Calculated properties

Compound, Case, Method, Mean in-plane Young's modulus of the sheet [N/m]
MoSeTe, free-standing 2D crystal, DFT (PBE), 90.78
SSeSn, free-standing 2D crystal, DFT (PBEsol), 65.09
BiCl3, free-standing 2D crystal, SevenNet-0 (machine-learned potential), 6.59
CaF2I2Sn, free-standing 2D crystal, DFT (r2SCAN), 54.43
BN, free-standing 2D crystal, DFT (PBEsol), 276.8
ZnGa2Se4, sheet, DFT (PBE), 92.42
MoTe2, free-standing 2D crystal, DFT (PBE), 78.30
O2W, free-standing 2D crystal, DFT (PBEsol), 246.3
CdI2, free-standing 2D crystal, DFT (PBEsol), 24.37
Se2Zr, free-standing 2D crystal, DFT (PBEsol), 64.37
GaInTe2, free-standing 2D crystal, PET-OMat-S (machine-learned potential), 41.65
GaSe, free-standing 2D crystal, DFT (PBE), 65.93
MoS2, free-standing 2D crystal, PET-OMAD-S (machine-learned potential), 115.2
Ga2SSe, free-standing 2D crystal, MACE-MPA-0 (machine-learned potential), 66.48
GaSSeTl, free-standing 2D crystal, DFT (PBE), 49.20
As2PbSi, free-standing 2D crystal, DFT (PBE), 60.13
NbTe4W, free-standing 2D crystal, MACE-MPA-0 (machine-learned potential), 64.16
SSeTi, free-standing 2D crystal, DFT (PBEsol), 75.23
BrOSb, free-standing 2D crystal, revPBE, 50.82
AlAs2B, free-standing 2D crystal, DFT (PBEsol), 72.61
Bi2SeTe2, sheet, SevenNet-l3i5 (machine-learned potential), 37.15
PbSe, free-standing 2D crystal, GFN1-xTB (tight binding), 67.82
RbF, sheet, CHGNet 0.3.0 (machine-learned potential), 21.51
SbScTe3, free-standing 2D crystal, DFT (r2SCAN), 62.36